According to DFT (PBE), ordered Sn0.5Si1.5GeC (Cm) (+1% [100] uniaxial strain) has an electronic density of states near the Fermi level (within about 0.2 eV) of 0.088 states/eV per atom, a strain energy per atom of 1.101 meV per atom and a tension-positive uniaxial stress of 2.148 GPa. At the DFT (PBE) level, C15b Be5Au shows an electronic density of states near the Fermi level (within about 0.2 eV) of 0.155 states/eV per atom, a Hill shear modulus of 119.9 GPa, a Hill Young's modulus EH of 280.5 GPa, an elastic stiffness c11 of 316.6 GPa, an elastic stiffness c12 of 54.45 GPa and an elastic stiffness c44 of 112.9 GPa. At the DFT (PBE) level, Ag4InGe (P-6m2) shows an electronic density of states near the Fermi level (within about 0.2 eV) of 0.335 states/eV per atom. According to WC, SrMn2P2 (P-3m1) has an electronic density of states near the Fermi level (within about 0.2 eV) of 0.684 states/eV per atom, a near-EF spin polarization of 14.93 % and a maximum atom-resolved spin moment of 1.749 μB. At the DFT (PBE) level, TiNiSi2 (P4/mmm) (+1.5% biaxial strain parallel to (110), zero out-of-plane strain) shows an electronic density of states near the Fermi level (within about 0.2 eV) of 0.500 states/eV per atom and an average vF of 4.033 10⁵ m/s. At the DFT (PBE) level, MgAu2Al (P63/mmc) (under uniaxial strain of -3% in the [0001] direction, other dimensions fixed) (remark: doubtful: the k-mesh, or the interpolation on it, may be too coarse) shows an electronic density of states near the Fermi level (within about 0.2 eV) of 0.220 states/eV per atom. According to AM05, Sr2Ru2N3F3 (Fmm2) has an electronic density of states near the Fermi level (within about 0.2 eV) of 0.192 states/eV per atom. At the vdW-DF-cx level, L12 Ni3Pt (Pm-3m) shows an electronic density of states near the Fermi level (within about 0.2 eV) of 1.643 states/eV per atom, an average vF of 2.552 10⁵ m/s, a near-EF spin polarization of -60.72 % and a maximum atom-resolved spin moment of 0.655 μB. According to WC, RuNi2Al (Fm-3m) has an electronic density of states near the Fermi level (within about 0.2 eV) of 1.452 states/eV per atom, an average vF of 1.419 10⁵ m/s, a near-EF spin polarization of -43.15 % and a maximum atom-resolved spin moment of 0.453 μB. According to r2SCAN meta-GGA, cobalt aluminide (P-6m2) has an electronic density of states near the Fermi level (within about 0.2 eV) of 0.483 states/eV per atom, an average vF of 5.263 10⁵ m/s, a near-EF spin polarization of -42.69 % and a maximum atom-resolved spin moment of 1.062 μB. At the DFT (PBEsol) level, Li2AuIn (F-43m) shows an electronic density of states near the Fermi level (within about 0.2 eV) of 0.302 states/eV per atom, an average vF of 10.64 10⁵ m/s, an intraband plasma frequency ωp (isotropic average) of 7.483 eV and a ⟨ρλ⟩ (orientational average) of 9.680 10⁻¹⁶ Ω m². At the optB86b-vdW level, Si2C3 (Imma) (remark: doubtful: the k-mesh, or the interpolation on it, may be too coarse) shows an electronic density of states near the Fermi level (within about 0.2 eV) of 0.240 states/eV per atom. According to r2SCAN+rVV10, CdCuO2 (P4/nmm) has an electronic density of states near the Fermi level (within about 0.2 eV) of 0.261 states/eV per atom. According to revPBE, FeNbO2Se2 (Cmmm) (in the AlNbO2Se2 lattice) (remark: doubtful) has an electronic density of states near the Fermi level (within about 0.2 eV) of 0.494 states/eV per atom. According to AM05, Pd3Cu (Pmmm) has an electronic density of states near the Fermi level (within about 0.2 eV) of 1.387 states/eV per atom and an average vF of 2.391 10⁵ m/s. At the r2SCAN meta-GGA level, PdMoTe4 (P-3m1) shows an electronic density of states near the Fermi level (within about 0.2 eV) of 0.571 states/eV per atom.